Computed values

Compound	System	Theory	Remark	Result
O vacancy with added 2 H near the interface of SiO2 on Si(001) (model 2)	0.8 Å from interface 1 on the Si side	HISS	one site in one model; not checked against measurements	energy required to remove 2 H as free atoms, with the charge staying at 0 4.68 eV; binding energy vs. 2 free H atoms (bound if > 0), Fermi energy at the valence-band maximum of Si 4.68 eV; Eb relative to 2 isolated H atoms (Eb > 0 if bound), EF at midgap of Si 4.68 eV; binding energy relative to 2 atomic H (positive if bound), EF = E_VBM + Eg of Si 4.68 eV
V_O + 2H defect close to the HfO2/GaN(0001) interface	amorphous HfO2 on GaN(0001) (Ga face), interface no. 1, 0.8 Å from the interface into the HfO2	HSE06 hybrid DFT	one site in one model; includes a wider rearrangement of the stack; the passivant doesn't stay bonded at the defect; not checked against measurements	energy required to remove 2 H as free atoms, with the charge staying at +1 3.39 eV
V_N–2H complex near the Si3N4/Si(001) interface	distance from interface 1 into the amorphous Si3N4: 3.7 Å	HISS	one site in one model; the passivant doesn't stay bonded at the defect; not checked against measurements	energy required to remove 2 H as free atoms, with the charge staying at +1 5.33 eV; binding energy vs. 2 free H atoms (bound if > 0), Fermi energy at the valence-band maximum of Si 5.33 eV; Eb relative to 2 isolated H atoms (Eb > 0 if bound), EF at midgap of Si 5.33 eV
V_O–2H complex near the a-Al2O3/β-Ga2O3(-201) interface	distance from interface 2 into the amorphous Al2O3: 0.7 Å	HISS	one site in one model; a lower structure may be missing; not checked against measurements	energy required to remove 2 H as free atoms, with the charge staying at +2 4.74 eV